Computed values

Compound	Symmetry	Theory	Result	observed
Ag2HgGeTe4	I-4, tetragonal	r2SCAN	density 6.42 g/cm³; energy above competing phases -10 meV/atom; cohesive energy 2.52 eV/atom	-
ordered AlSb0.5P0.5	I-42d, tetragonal	r2SCAN	electron-phonon coupling λ with 0.1 holes per atom in r2SCAN 0.68; logarithmic mean energy of the phonons that couple with 0.1 holes per atom in r2SCAN 14.8 meV; superconducting temperature by anisotropic theory with 0.1 holes per atom in r2SCAN 4.9 K; superconducting temperature with 0.1 holes per atom in r2SCAN 4.9 K	-
La4Sb3S	P2/c	r²SCAN+rVV10	density 6.10 g/cm³; energy above competing phases 29 meV/atom; cohesive energy 5.27 eV/atom; states at Fermi level 0.30 per eV per atom	-
ferroelectric LiTaO3	R3c	r2SCAN	bulk modulus 134 GPa	bulk modulus = 126.36 GPa (trigonal, 298 K, Hill average of measured adiabatic single-crystal elastic constants)